crystal	system	method	remark	result
W(NtBu)2(NMe2)2 adsorbed on bare AlN(10-10)	associative (non-dissociative) adsorption at 0.59 nm⁻²	r2SCAN+rVV10	at best metastable, as a reacted form is lower in r2SCAN+rVV10	net Bader charge on the adsorbate -0.34 e; vacuum level shift on adsorption -0.93 eV
RhCl(PF3)2(ads) on Al-precovered Rh(111) with an Al areal density of 11.4 × 10^14 cm⁻²	slab cell with a surface area of 1.57 nm²	rev-vdW-DF2	the surface itself rearranges; the layer rearranges into a lower form than its reference; an adsorbed state may be short-lived; it may split as it lands; the search may have missed a lower arrangement of the layer	net Bader charge on the adsorbate -2.16 e; work function change on adsorption 0.32 eV; highest harmonic wavenumber of the adsorbate 840 cm-1
CH3 adsorbed on Al/Rh-terminated RhAl(110) precovered with 5.9 Cl per nm²	1.01 nm² cell	rev-vdW-DF2	-	net Bader charge on the adsorbate -0.18 e; work function change on adsorption -0.12 eV; highest harmonic wavenumber of the adsorbate 3052 cm-1
Ru(cyclo[CH2CHCHCHCHCH])* on Al/Ru-terminated RuAl(110)	-	rev-vdW-DF2	an adsorbate's ring lies on the surface, and has nearly left its metal	net Bader charge on the adsorbate -0.90 e; work function change on adsorption (one adsorbate per 1.01 nm²) -0.83 eV; highest harmonic wavenumber of the adsorbate 3055 cm-1
SiH2I2* on CsCl-structured RuSi(110), Ru/Si-terminated, precovered with 5.1 I nm⁻²	slab cell with a surface area of 0.97 nm²	rev-vdW-DF2	-	net Bader charge on the adsorbate 0.12 e; work function change on adsorption -0.14 eV; highest harmonic wavenumber of the adsorbate 2189 cm-1
Si2H6(ads) on Si-precovered Mo(321) with an Si areal density of 5.4 × 10^14 cm⁻²	slab cell with a surface area of 1.11 nm²	rev-vdW-DF2	an adsorbate has partly split; it may split as it lands	net Bader charge on the adsorbate -0.68 e; work function change on adsorption -0.04 eV; highest harmonic wavenumber of the adsorbate 2107 cm-1
CH3CC adsorbed on Al/Cu-terminated θ-CuAl2(101)	-	rev-vdW-DF2	-	net Bader charge on the adsorbate -2.35 e; work function change on adsorption (one adsorbate per 1.41 nm²) -0.23 eV; highest harmonic wavenumber of the adsorbate 3011 cm-1
N2O adsorbed on hydroxylated rutile SnO2(110), with 4.7 terminal OH and 4.7 bridging OH per nm²	coverage 0.78 per nm², intact	r2SCAN+rVV10	-	net Bader charge on the adsorbate -0.01 e; vacuum level shift on adsorption 0.00 eV